According to rev-vdW-DF2 with HSE06 band edges, Sn_{Zn} in Zn₄SeS₃ (No. 215) (ordered alloy, elemental reference states for all atomic chemical potentials) (remark: not checked against measurements) has a defect formation energy with E_F halfway between the VBM and CBM of 2.06 eV and a favored charge state for the Fermi level at the gap center of 0.00 e.
At the r2SCAN+rVV10 level, a single Ta adatom at a B step (with a triangular microfacet) of Os(0001) shows a total-energy difference, adatom at the base of the step minus adatom on the terrace of -0.891 eV.
At the rev-vdW-DF2 level, an ordered monolayer of the amine C6H7N (R-NH2 → RNH2*, R = phenyl) on bare Re(0001) (4.36 molecules per nm², 2 per cell) (remark: this kind of calculation missed its lab check; such changes were mostly too negative; not every molecule is bonded to the surface) shows a ΔWF upon coating of -1.79 eV.
At the r2SCAN level, an O atom (bonded to 1 In, 1 Ga and 1 Zn; 2.95 Å from the defect) at an O vacancy holding two H (charge +2; as one H on metal and a hydroxyl; the missing O was bonded to 4 Zn; nearest metals Zn at 1.9 Å, Zn at 1.9 Å, Zn at 2.0 Å, Zn at 2.0 Å and Ga at 3.6 Å) in In-Ga-Zn oxide (amorphous, 5:1:6 metal atomic ratio) (remark: not checked against measurements; a learned potential made the glass; without the cell's charged background, about 0.2 eV higher per unit of positive charge; with the core hole its sign may differ) shows an O 1s binding energy shift without final-state effects, relative to the O average in the defect-free film of 0.44 eV and an initial-state O 1s core-level shift (CLS) from the same atom's binding energy in the pristine structure of 0.17 eV.
At the B2GP-PLYP-D3(BJ)//ωB97X-D3(BJ) level, gaseous Ru(acac)2(cod) (name: bis(acetylacetonato)(1,5-cyclooctadiene)ruthenium) (remark: not checked against measurements) shows a vertical IE of 6.85 eV, an AIE of 6.51 eV, an adiabatic EA of 0.87 eV and an E(neutral) − E(anion) at the anion's equilibrium geometry of 2.47 eV.
According to RPBE//rev-vdW-DF2, the elementary step CH₃I* → CH₃* + I* on the Si-terminated (210) surface of HfSi (cell with b < c < a) has an activation energy from the adsorbed reactant of 0.83 eV and a saddle-point energy with respect to the gaseous reactant of 0.41 eV.
At the r2SCAN level, a Ga atom (bonded to 4 O; 3.86 Å from the defect) at interstitial H (charge -1; as H on metal; nearest metals Zn at 1.6 Å, Ga at 1.8 Å, Ga at 2.4 Å, Ga at 2.8 Å and Ga at 2.9 Å) in In-Ga-Zn oxide (amorphous, 1:4:1 metal atomic ratio) (remark: not checked against measurements; a learned potential made the glass; usually not the lowest form at this charge; includes a lasting rearrangement of the glass; without the cell's charged background, about 0.2 eV higher per unit of positive charge; with the core hole its sign may differ) shows a Ga 1s binding energy shift without final-state effects, relative to the Ga average in the defect-free film of 0.08 eV and an initial-state Ga 1s core-level shift (CLS) from the same atom's binding energy in the pristine structure of -0.12 eV.
According to RPBE//r2SCAN+rVV10, the ligand transfer F* + SiBr4 → Br* + SiFBr3, which hands Br to a top Zn atom (originally bonded to 5 F) on (110) facet of ZnF₂ (1.65 nm² slab cell) (remark: r2SCAN+rVV10 missed its lab check on barriers; a more strongly bound state lies off this path) has a maximum energy climb along the path through desorption, from any state to a later one of 1.05 eV.